Calculated properties

HSE06 predicts that the complex formed by a vacant gallium site and arsenic-site silicon (VGa–SiAs) in cubic gallium(III) arsenide (spin state with total moment 0 μB for defect charge -2 and 1 μB for defect charge -3) (remark: the pair isn't bound at some charges; such barriers missed their lab check, and real ones can be far lower) has an electron capture barrier Eb (classical, CCD, initial charge state q = -2) of 0.00 eV, a non-radiative electron-capture barrier by Marcus theory, starting from charge state -2 of 0.00 eV and a Marcus barrier height for hole trapping at the defect with charge -3 of 1.63 eV. HSE06 predicts that the complex formed by a vacant oxygen site and hafnium-site tungsten (VO–WHf) in HfZrO4 (hafnium zirconate) (space group Pc, #7) (polar orthorhombic phase, Hf and Zr in alternate (001) planes, charge +3, spin 1/2, on the O site with 2 Hf and 2 Zr at a mean 2.19 Å, about C1 symmetry, nucleus: Hf with 7 O at 1.98 to 2.83 Å, 3.96 Å from the atom with the most spin) has a net spin within the atom's Voronoi cell of 0.003 electrons and a Nd↑ − Nd↓ in the atom's PAW sphere of 0.002 electrons. harmonic transition-state theory on rev-vdW-DF2 predicts that SiH4* + F* → SiH3* + HF* over Rh(111) at an F precoverage of 11.9 per nm² (supercell area of 1.01 nm²) (remark: this method missed its lab check on clean surfaces' barriers; an adsorbed state may be short-lived; a lower path, on which other bonds change too, may exist) has a log10 of the backward rate constant in site⁻¹ s⁻¹ at 300 °C and unit coverages of -9.2. r2SCAN predicts that an O atom (bonded to 2 In and 2 Zn; 2.50 Å from the defect) at an O vacancy (charge +2; the missing O was bonded to 4 Zn; nearest metals Zn at 2.0 Å, Zn at 2.1 Å, Zn at 2.3 Å, Zn at 2.5 Å and Zn at 3.3 Å) in a-In-Zn-O (cation ratio In:Zn = 1:5) (remark: not checked against measurements; a learned potential made the glass; includes a lasting rearrangement of the glass; without the cell's charged background, about 0.2 eV higher per unit of positive charge; with the core hole its sign may differ) has an initial-state O 1s core-level shift (CLS) from the mean O binding energy in the defect-free film of 0.47 eV and an initial-state ΔBE(O 1s) vs. the same atom without the defect of 0.29 eV. r2SCAN gives bcc Mo symmetric tilt Σ9 (221)/[1-10] GB with Cr solute (area per solute atom of 0.89 nm²) (remark: only its sign was checked against measurements) a Rice-Wang strengthening energy per solute atom (positive = strengthening, negative = embrittling), solute in its most stable site on either fracture surface of 0.13 eV and a change in work of separation per area, solute in the most favourable surface site on either side of the fracture of 0.02 J/m2. rev-vdW-DF2//r2SCAN+rVV10 gives the etch step *GaF3 + *O + HF(g) + H2O(g) → *GaF3-F + *O-H + H2O(g) (HF splitting its H-F bond over GaF3 and O, with H2O as the proton's relay) on fluorinated β-Ga2O3(010), with 2.9 terminal F and 8.7 bridging F per nm² (1.37 nm² cell) (remark: not checked against measurements; the surface is metastable, as it has a lower form) a combined adsorption energy E_ads of both molecules in the pre-reaction complex (negative if favourable) of -2.37 eV and a ΔE (separated reactants → separated products) of -0.72 eV. r2SCAN on HSE06 geometries predicts that the complex formed by a vacant silicon site and hafnium-site titanium (VSi–TiHf) in HfSiO4 (hafnium orthosilicate) (space group I41/amd, #141) (charge -1, spin 1/2, about C2v symmetry, nucleus: Si with 4 O at 1.62 to 1.64 Å, 4.28 Å from the atom with the most spin, mean of 2 alike) (remark: the isotropic part lacks core polarization) has an isotropic hyperfine interaction with the ²⁹Si nucleus of 0.80 MHz and an axial component b of the ²⁹Si hyperfine tensor (A∥ = a + 2b) of -0.12 MHz. LAK on r2SCAN geometries gives a Zn atom (with a share of the trapped electrons; neighbours O at 1.86 and 2.01 Å; H at 2.00 Å; nearest metal In at 2.57 Å; 2.0 Å from the defect) at an O vacancy holding one H (charge -1; as H on metal; the missing O was bonded to 1 In and 3 Zn; nearest metals Zn at 1.7 Å, Zn at 1.9 Å, Zn at 2.0 Å, In at 2.4 Å and Zn at 3.6 Å) in amorphous In-Ga-Zn-O (In:Ga:Zn = 1:1:4) (remark: such values missed their lab check; a learned potential made the glass; it may ionize in a larger cell; metals trap two of the electrons, and in HSE06 such forms are almost never as stable as charge +1; includes a lasting rearrangement of the glass) a C_Q(⁶⁷Zn) of -29.0 MHz and a ηQ of 0.78. r2SCAN gives an O atom (bonded to 1 In and 2 Ga; to 2 In and 2 Ga without the defect; 3.80 Å from the defect) at an O vacancy (charge +2; the missing O was bonded to 1 In and 2 Ga; nearest metals Ga at 2.1 Å, Ga at 2.4 Å, In at 2.5 Å, Ga at 3.6 Å and Ga at 3.6 Å) in a-In-Ga-O (cation ratio In:Ga = 1:5) (remark: not checked against measurements; a learned potential made the glass; includes a lasting rearrangement of the glass; without the cell's charged background, about 0.2 eV higher per unit of positive charge; with the core hole its sign may differ) an initial-state O 1s core-level shift (CLS) from the mean O binding energy in the defect-free film of -0.99 eV and an initial-state ΔBE(O 1s) vs. the same atom without the defect of -0.86 eV. binary-encounter-Bethe (BEB) theory on G0W0 levels//ωB97X-D3(BJ) predicts that gaseous SnH2(NHMe2) (name: (dimethylamine)dihydridotin) (remark: not checked against measurements) has a total ionisation cross section σ_ion for 50 eV electrons of 14.3 Å², a total ionisation cross section σ_ion for 70 eV electrons of 14.5 Å², a total ionisation cross section σ_ion for 100 eV electrons of 13.5 Å², a total ionisation cross section σ_ion for 200 eV electrons of 10.2 Å², a total ionisation cross section σ_ion for 500 eV electrons of 5.78 Å² and a total ionisation cross section σ_ion for 1000 eV electrons of 3.45 Å². r2SCAN gives an O atom (bonded to 2 Ga and 1 Zn; 2.36 Å from the defect) at an O vacancy holding two H (charge +2; as one H on metal and a hydroxyl; the missing O was bonded to 2 Ga and 1 Zn; nearest metals Ga at 1.7 Å, Ga at 1.9 Å, Zn at 2.3 Å, Zn at 2.7 Å and Ga at 3.4 Å) in amorphous Ga-Zn oxide (Ga:Zn = 1:1) (remark: such values missed their lab check; a learned potential made the glass) a ¹⁷O quadrupolar coupling constant C_Q of 4.57 MHz and a ηQ of 0.30. HISS gives the complex formed by hydrogen at an interstitial site and hafnium-site tungsten (H_{i}–W_{Hf}) in monoclinic hafnium dioxide (net magnetization 2 μB (q = +1), 1 μB (q = 0), metastable geometry for q = +1) (remark: the host also self-traps holes; such values missed their lab check) a vertical optical emission energy, defect to valence band, charge 0 before capture of 0.80 eV.